First-principles data

Sr₂TiPbO₆ in Fm3̄m, #225; DFT (LDA); mean electron mass 0.37 m_e
W₃Ni₂Al₄ in C222, #21; DFT-PBEsol; lattice constant a 4.717 Å; lattice constant b 8.053 Å; lattice constant c 6.669 Å; density 10.19 g/cm³; mean distance to the nearest neighbour 2.532 Å